Simulation summary

Task: estimate the r²SCAN with HSE06 band edges result for S$_{B}$ in BNaS$_2$ (space group R$\bar{3}$c).
Answer: (0/-) level relative to the valence band maximum 1.58 eV and (0/-) level's depth below the conduction band minimum 1.91 eV

Task: estimate the r²SCAN+rVV10 with HSE06 band edges result for a Rb-on-Li antisite defect in Rb₅LiO₂Te (space group P4/mmm).
Answer: (+/0) level relative to the valence band maximum 0.63 eV and (+/0) level's depth below the conduction band minimum 1.32 eV

Q: What does HSE06 give for a manganese atom occupying a carbon lattice site in 4H-silicon carbide (space group P6₃mc, No. 186) (Wyckoff site 2a, x = 0, y = 0, z = 0.19)?
A: The (2+/+) level relative to the valence band maximum is 1.47 eV, the (2+/+) level's depth below the conduction band minimum is 1.67 eV, the (+/0) level relative to the valence band maximum is 2.09 eV, the (+/0) level's depth below the conduction band minimum is 1.05 eV, the (0/-) level relative to the valence band maximum is 2.75 eV and the (0/-) level's depth below the conduction band minimum is 0.39 eV.

Q: What does HSE06 give for Mg$_{Ta}$ in corundum-type Mg$_4$O$_9$Ta$_2$ (remark: further charges may be stable)?
A: The (2+/+) level relative to the valence band maximum is 0.57 eV, the (2+/+) level's depth below the conduction band minimum is 5.47 eV, the (+/0) level relative to the valence band maximum is 1.28 eV, the (+/0) level's depth below the conduction band minimum is 4.76 eV, the (0/-) level relative to the valence band maximum is 2.03 eV and the (0/-) level's depth below the conduction band minimum is 4.02 eV.

Q: What does HSE06 give for V$_{Ti}$ in O$_{20}$Sn$_7$Ti$_3$ (space group Cmmm) (at (0, 0, 0), Wyckoff 2a) (remark: further charges may be stable)?
A: The (2+/+) level relative to the valence band maximum is 0.01 eV, the (2+/+) level's depth below the conduction band minimum is 3.69 eV, the (+/0) level relative to the valence band maximum is 0.96 eV, the (+/0) level's depth below the conduction band minimum is 2.75 eV, the (0/-) level relative to the valence band maximum is 1.75 eV and the (0/-) level's depth below the conduction band minimum is 1.95 eV.

Task: estimate the HSE06 result for the V$_{Ge}$–Sb$_{Si}$ center in zinc-blende Si$_{0.5}$Ge$_{0.5}$ (ordered alloy) (remark: Sb_Si–v_Ge(-1) can rearrange into a lower defect; Sb_Si–v_Ge(-2) can rearrange into a lower defect; Sb_Si–v_Ge can rearrange into a lower defect).
Answer: (-/2-) level relative to the valence band maximum 1.01 eV and (-/2-) level's depth below the conduction band minimum 0.08 eV

Task: estimate the HSE06 result for As vacancy in AgAl3As2Te2 (space group P-4m2) (remark: further charges may be stable).
Answer: (+/-) level relative to the valence band maximum 0.39 eV and (+/-) level's depth below the conduction band minimum 1.14 eV

Q: What does HSE06 give for N$_{S}$ in Ag$_2$BeS$_4$Sn (space group I$\bar{4}$)?
A: The (0/-) level relative to the valence band maximum is 0.58 eV and the (0/-) level's depth below the conduction band minimum is 1.50 eV.

Task: estimate the r²SCAN with HSE06 band edges result for Cl$_{S}$ in tetragonal In$_2$S$_3$ (16h site at (0, 0.01, 0.08)) (remark: further charges may be stable).
Answer: (+/0) level relative to the valence band maximum 1.85 eV and (+/0) level's depth below the conduction band minimum 0.02 eV

Task: estimate the r²SCAN with HSE06 band edges result for O on F's site in BaSnF6 (space group R-3).
Answer: (2+/+) level relative to the valence band maximum 1.21 eV, (2+/+) level's depth below the conduction band minimum 6.63 eV, (+/0) level relative to the valence band maximum 1.86 eV, (+/0) level's depth below the conduction band minimum 5.99 eV, (0/-) level relative to the valence band maximum 4.56 eV and (0/-) level's depth below the conduction band minimum 3.29 eV

Task: estimate the r²SCAN with HSE06 band edges result for Li$_{Ca}$ in dolomite C$_2$CaMgO$_6$ (remark: further charges may be stable).
Answer: (0/-) level relative to the valence band maximum 2.04 eV and (0/-) level's depth below the conduction band minimum 5.17 eV

Task: estimate the HSE06 result for Sc$_{i}$ in SbScTe$_3$ (space group Pnma).
Answer: (3+/2+) level relative to the valence band maximum 0.67 eV, (3+/2+) level's depth below the conduction band minimum 0.48 eV, (2+/0) level relative to the valence band maximum 0.80 eV and (2+/0) level's depth below the conduction band minimum 0.35 eV